Computed values

r2SCAN+rVV10 predicts that Na4GaICl4 in C2/m has an average volume per atom of 25 A^3/atom.
PET-OMat-S (machine-learned potential) predicts that Ti2Pd2GeSi in R3m (+1.2% biaxial strain parallel to (0001)) has an average volume per atom of 18 A^3/atom.